DFT results

[r2SCAN+SOC] hexagonal Ru2Ta (space group #194): density of states within about 0.2 eV of the Fermi level = 0.888 states/eV per atom
[mBJ] trigonal MnLaSbO6 (space group #149), -2% isotropic strain within the (10-10) plane: largest spin moment on one atom = 2.561 μB